Task: estimate the GGA-PBEsol result for Au<sub>2</sub>AgSn in P-6m2.
Answer: density of electronic states g(E) within roughly 0.2 eV on either side of the Fermi level 0.509 states/eV per atom, elastic modulus C<sub>11</sub> 88.29 GPa, elastic modulus C<sub>12</sub> 102.6 GPa, elastic modulus C<sub>13</sub> 89.40 GPa, elastic modulus C<sub>33</sub> 147.6 GPa and elastic modulus C<sub>44</sub> 28.27 GPa

Task: estimate the LDA result for MoP in P-6m2 (uniaxial [1-100] strain of +1.5%).
Answer: density of electronic states g(E) within roughly 0.2 eV on either side of the Fermi level 0.400 states/eV per atom, average v<sub>F</sub> 6.103 10⁵ m/s, orientationally averaged unscreened plasma frequency 5.514 eV, ρ × λ (directional average) 10.91 10⁻¹⁶ Ω m², ΔE vs. the undeformed cell 3.004 meV per atom and uniaxial stress σ (positive in tension) 4.517 GPa

Q: What does RPBE give for VTaCO in P-6m2 (on the lattice of VTaCN)?
A: The density of electronic states g(E) within roughly 0.2 eV on either side of the Fermi level is 0.630 states/eV per atom, the average v<sub>F</sub> is 3.237 10⁵ m/s, the spin polarization near the Fermi level is 12.00 % and the maximum local spin moment is 0.202 Bohr magnetons.

Q: What does GGA-PBE give for hcp Cd in P6<sub>3</sub>/mmc (-1.5% equibiaxial strain in (10-10)) (remark: doubtful)?
A: The density of electronic states g(E) within roughly 0.2 eV on either side of the Fermi level is 0.268 states/eV per atom and the ΔE vs. the undeformed cell is 3.212 meV per atom.

Task: estimate the GGA-PBEsol result for KTaS<sub>3</sub> in Pm-3m.
Answer: density of electronic states g(E) within roughly 0.2 eV on either side of the Fermi level 0.352 states/eV per atom, Hill shear modulus 45.74 GPa, Young's modulus (Voigt–Reuss–Hill average) 117.1 GPa, elastic modulus C<sub>11</sub> 187.8 GPa, elastic modulus C<sub>12</sub> 39.59 GPa and elastic modulus C<sub>44</sub> 32.76 GPa

Q: What does PBE+D3(BJ) give for monteponite (CdO) (remark: doubtful)?
A: The density of electronic states g(E) within roughly 0.2 eV on either side of the Fermi level is 0.044 states/eV per atom.

Q: What does GGA-PBE give for HfTaVC<sub>2</sub> in R3m (at the lattice parameters of TiTaVC<sub>2</sub>)?
A: The density of electronic states g(E) within roughly 0.2 eV on either side of the Fermi level is 0.365 states/eV per atom.

Q: What does r2SCAN+rVV10 give for NbZrN<sub>2</sub> in P4/nmm?
A: The density of electronic states g(E) within roughly 0.2 eV on either side of the Fermi level is 0.356 states/eV per atom.

Q: What does GGA-PBE give for 4H-Ag (-4.5% biaxial strain in (0001), no Poisson relaxation)?
A: The density of electronic states g(E) within roughly 0.2 eV on either side of the Fermi level is 0.267 states/eV per atom, the average v<sub>F</sub> is 13.99 10⁵ m/s and the mean in-plane stress (negative in compression) is -13.98 GPa.

Task: estimate the r2SCAN+SOC result for LaAuGe in P6<sub>3</sub>mc (+1.6% uniaxial deformation along [0001], cell otherwise fixed) (remark: doubtful).
Answer: density of electronic states g(E) within roughly 0.2 eV on either side of the Fermi level 0.238 states/eV per atom

Q: What does revTPSS give for half-Heusler NbCoSb in F-43m?
A: The density of electronic states g(E) within roughly 0.2 eV on either side of the Fermi level is 1.434 states/eV per atom and the average v<sub>F</sub> is 2.202 10⁵ m/s.

Q: What does GGA-PBE give for CrPb<sub>2</sub> in P6<sub>2</sub>22?
A: The density of electronic states g(E) within roughly 0.2 eV on either side of the Fermi level is 0.581 states/eV per atom, the spin polarization near the Fermi level is -0.90 % and the maximum local spin moment is 4.012 Bohr magnetons.